Calculations on the conversion of adsorbed CH3CH2OH to adsorbed CH2CH2OH plus adsorbed hydrogen on Ru(0001) covered beforehand by 1.3 DMPD per nm² (1.59 nm² cell, dmpd: 2,4-dimethylpentadienyl) with rev-vdW-DF2 yield a d(C–H) at the transition state for the bond being cleaved of 1.50 angstrom, a ν‡ (magnitude of the imaginary frequency, fixed slab) of 961 cm-1, a net atomic Bader charges summed over the adsorbate in the transition state of -0.19 e and a ΔZPE‡ (forward) of -0.15 eV.
Calculations on a free-standing 0.2 nm thick (111) film of Ni (space group Fm-3m) (1 atomic layer, 300 K, current along [10-1]) with r2SCAN on rescaled PBEsol geometries (remark: not checked against measurements) yield a ballistic conductance normalised to width of 6.99 G₀/nm, a specific ballistic conductance Gb/A of 2.70 ×10¹⁵ S/m², a specific ballistic conductance (G/A) divided by its bulk value of 1.59, a σ/σ_bulk in the constant relaxation time approximation with τ = τ_bulk of 2.04 and a majority-spin ballistic conductance fraction G_maj/(G_maj + G_min) of 25 %.
Calculations on the reaction CH3CH2I* → CH2CH2I* + H* on Ir(111) precovered with 1.9 (MeCp) per nm² (1.61 nm² cell) with r2SCAN+rVV10//rev-vdW-DF2 (remark: the same calculation in rev-vdW-DF2 missed its lab check on clean surfaces' barriers; any barrier to entering the layer is left out; further bonds break past the saddle) yield a transition-state energy relative to the gas-phase reactant of -0.77 eV.
With DFT-r2SCAN, we obtain for a Zn atom (bonded to 4 O; 3.59 Å from the defect) at an O vacancy (charge 0; the missing O was bonded to 1 In, 1 Ga and 2 Zn; nearest metals Zn at 1.8 Å, In at 1.9 Å, Zn at 1.9 Å, Ga at 2.5 Å and Zn at 3.4 Å) in a-In–Ga–Zn–O with cation ratio In:Ga:Zn = 1:1:2 (remark: such values missed their lab check; a learned potential made the glass) a zinc-67 quadrupolar coupling C_Q of 19.4 MHz and an electric field gradient asymmetry parameter of 0.49.
With r2SCAN molecular dynamics, we obtain for the recoil ejection of F from the surface of aluminum (100) (clean starting surface, added fluorine coverage 12.6 nm⁻²) (kick along the outward normal to the F atom, which has 2 F-Al bonds to the surface and is outermost, 1.27 nm² cell at 0 K) (remark: this method missed its lab check on differences between elements' cohesive energies; the fragment may still share charge with the slab where its flight was stopped; from the kinematics of one elastic head-on hit from behind, so not a sputtering threshold) a lowest helium ion kinetic energy that can impart the threshold recoil of 16.4 eV, a lowest neon ion kinetic energy that can impart the threshold recoil of 9.41 eV, a lowest argon ion kinetic energy that can impart the threshold recoil of 10.8 eV, a lowest krypton ion kinetic energy that can impart the threshold recoil of 15.6 eV, a lowest xenon ion kinetic energy that can impart the threshold recoil of 21.3 eV and a critical electron-beam energy for recoil ejection of 75.8 keV.
Calculations on a surface P atom (bonded to 2 F and N of the adsorbate; 0.8 Å above the adsorbate-free surface's top heavy atom) beside reacted NF3 (split into N (on In and P), 2 × F (on P) and F (on In)) on bare, unpassivated (110) InP (coverage 0.68 per nm²) with r2SCAN+rVV10 (remark: other products may be lower) yield a minimum substrate–adsorbate bond length d(P–F) of 1.62 angstrom, a longest surface–adsorbate P–F bond of 1.63 angstrom and a P(surface)-N(adsorbate) bond distance of 1.66 angstrom.
Calculations on an N dangling bond (backed by two Al and one Ga) with Se in place of the N near the interface of SiO2 on the polar faces of Al0.25Ga0.75N (1.0 Å into the Al0.25Ga0.75N from interface 2, the N face, (000-1), of Al0.25Ga0.75N against SiO2) with TASK (remark: one site in one model; one charge is only metastable; the same calculation in HSE06 missed its lab check) yield an Et − Ev (+1/0), Al0.25Ga0.75N of -0.08 eV.
With PBEsol (partly with r2SCAN force constants) + T-matrix and Boltzmann transport, we obtain for gold in an interstitial position in aluminium nitride (AlN) (charge +1, no free-carrier scattering, 1e20 defects/cm³, averaged over directions) (remark: the same calculation in r2SCAN missed its lab check on dopants that give free carriers; the defect's scattering is probably a little low; rough, as an atom is too loosely held to be harmonic) a phonon thermal conductivity at 200 K of 85.4 W m-1 K-1, a phonon thermal conductivity at 400 K of 66.2 W m-1 K-1 and a phonon thermal conductivity at 600 K of 52.9 W m-1 K-1.
Calculations on a bismuth atom occupying a gallium lattice site in gallium(III) arsenide (GaAs) with DD-RSH-CAM (remark: unreliable, as a larger cell changes the relaxation energy greatly) yield a lattice relaxation energy for hole capture by the 0 charge state of 0.27 eV.
With rev-vdW-DF2//r2SCAN+rVV10, we obtain for the reaction Ca(C2H5)2* → Ca vacancy + Ca(C2H5)2(g) at a top Ca atom (originally bonded to 7 F) on CaF2(111) facet (1.52 nm² cell) (remark: not checked against measurements) a desorption energy (E_des) of the etch product of 5.03 eV.
With ωB97M-V/SMD//B3LYP-D4, we obtain for the intermediate in the aqueous cleavage of the Si-F bond of Si(OH)3-F by water (1 further explicit water, in pure water, associative path; at this point: adduct) a Si-F Wiberg bond order (bond to the leaving group) of 0.52, a net atomic charge of the silicon centre from intrinsic atomic orbitals of 1.94 e and a leaving-fluorine IAO charge of -0.64 e.
With DFT-PBEsol, we obtain for diffusion of the pair of substitutional Zr and a vacancy on Al sites along the Σ3 (112)[1-10] symmetric tilt grain boundary in L12 Al3Sc (remark: not checked against measurements) an energy barrier to migration along [1-10] of 2.66 eV, an energy barrier to migration along [11-1] of 2.65 eV, a migration barrier along the easiest direction, referenced to bulk of 1.60 eV and a migration barrier in the easiest direction minus the bulk's, plus the segregation energy of -0.62 eV.
With DFT-r2SCAN, we obtain for Pt on Al's site in GaAl3P4 (space group P-43m) (an ordered alloy) a Bader charge on Pt for defect charge state q = +2 of -0.23 e and a Bader charge on Pt for defect charge state q = -2 of -0.41 e.
With ωB97M-V//ωB97X-D3(BJ), we obtain for an intermediate of the gas-phase ligand exchange IrCl3 + SiH2Cl2 → IrHCl2 + SiHCl3 (triplet, whose only reacting bonds are the old Ir-Cl and the new Ir-H) (remark: not checked against measurements; strong spin-orbit coupling is left out) a ΔH_298 with respect to the isolated reactants of -94.3 kJ mol⁻¹.
Calculations on initially bare rutile TiO2(110), after replacing 2.6 O per nm² by S (1.15 nm² cell) with r2SCAN+rVV10 (remark: sensitive to the slab's thickness) yield a back bonds broken per computational cell of 0.
With PBEsol ΔSCF on r2SCAN+rVV10 geometries, we obtain for a Ni atom (bonded to 6 C, and to Si and Co of the surface) of intact adsorbed NiCp2 on clean CoSi2(111) with the surface stacking sequence Si/Co/Si (coverage 0.91 per nm²) (remark: its lab check passed, but had no case like this; partly dissociated, with a bond stretched by over 18%; its calibration, in a metal, may not carry over; less sure for a transition metal in a compound) a Ni 2p3/2 core-level binding energy relative to EF (calibrated against one experimental peak) of 852.90 eV.
With DFT-r2SCAN, we obtain for an arsenic atom occupying an oxygen lattice site in bixbyite indium sesquioxide (net spin 1 μB at charge +4 and 0 μB at charge +3) (remark: it has rearranged away from the named sites; one charge is never the lowest (negative U)) a ΔQ in the one-dimensional configuration coordinate diagram (+4/+3) of 4.39 amu^½ Å and a largest atom displacement on changing charge state, +4/+3 of 0.29 angstrom.
With collision-limit rate theory on ωB97M-V//ωB97X-D3(BJ), we obtain for the gas-phase reaction between ScBr3 and SiF2 yielding the insertion product Sc(SiBrF2)Br2 (remark: this method missed its lab check on rates; no saddle was found, and the real rate may be far lower; a species has a lower isomer; one step's saddle wasn't found in DFT; may be far slower at low pressure; the bond is only partly broken in the product) an upper limit to log10 of the reaction efficiency k/k_coll at 400 °C (high-pressure limit) of -0.1.
Calculations on a bilayer of boron phosphide on MoSSe (Se-Mo-S from the bottom) in AbA Ab stacking (sites lettered from the bottom, anions in capitals, strained to a common lattice) with rev-vdW-DF2 (remark: not checked against measurements) yield an electrostatic potential difference (vacuum above minus vacuum below) of -593.7 mV.
Calculations on the reaction OMe* → O* + CH3* (ligand's decomposition on a metal; following MeOH → OMe* + H) on uncovered Pt(111) surface (1.07 nm² cell) with r2SCAN+rVV10 (remark: its electronic state is in doubt) yield a Bader charge of reacting C (TS) of 0.08 e and a Bader charge of reacting O (TS) of -0.77 e.
With r2SCAN+rVV10, we obtain for initially bare Cu(100), after adsorbing 11.8 S per nm² (1.01 nm² cell) (remark: a rebuilt layer, which a real surface needn't reach; from a provisional projection) a mean ICOHP before the modification step for the back bonds to copper that remain intact, at a lifted surface copper atom bonded to 2 of the added sulfur atoms of -1.09 eV and a mean ICOHP of unbroken backbonds to Cu after surface modification (lifted surface Cu bound to 2 of the added S atoms) of -0.62 eV.
With r2SCAN+rVV10, we obtain for one Ar atom in amorphous phase of GeO2 (at one cell's lowest site, centred 3.38 Å from the nearest atom of the undisturbed glass, closest contact Ar to O 3.39 Å, at rest) (remark: a learned potential made the glass) an atoms-in-molecules (AIM) charge on argon of 0.00 e, a Δr_max of the host atoms of 0.03 angstrom and a glass deformation energy E_def of 0.00 eV.
With HSE06 (relaxed in HSE06) + transition-state theory with r2SCAN prefactors, we obtain for oxygen vacancy in amorphous In–Ga–Zn–O (In:Ga:Zn = 3:1:1) (168-atom sample no. 7) (remark: a learned potential made the glass; not checked against measurements; the highest saddle's energy is only estimated; corrected for the glass's own relaxation) an activation energy for defect diffusion (charge +2, 100–400 °C) of 1.15 eV and a lg(D0 / cm² s⁻¹), charge state +2, Arrhenius fit over 100–400 °C of -0.5.
With HSE06 on r2SCAN geometries, we obtain for an O atom (bonded to 1 In and 2 Ga; to 2 In and 2 Ga without the defect; 2.77 Å from the defect) at interstitial H (charge -1; as a hydroxyl; nearest metals Ga at 2.3 Å, Ga at 2.3 Å, Ga at 2.7 Å, In at 2.8 Å and In at 2.9 Å) in a-In–Ga–Zn–O with cation ratio In:Ga:Zn = 2:3:1 (remark: such values missed their lab check; a learned potential made the glass; metals trap two of the electrons, and in HSE06 such forms are almost never as stable as charge +1) a C_Q(¹⁷O) of 4.67 MHz.